DFT results

When hole-type charge carriers in cubic K2Sn2O3 is calculated with HSE06 + spin-orbit coupling, the Seebeck coefficient (1e+18 cm⁻³ doping, 300 K) is 318 μV/K, the Seebeck coefficient (1e+19 cm⁻³ doping, 300 K) is 140 μV/K and the Seebeck coefficient (1e+20 cm⁻³ doping, 300 K) is 39 μV/K.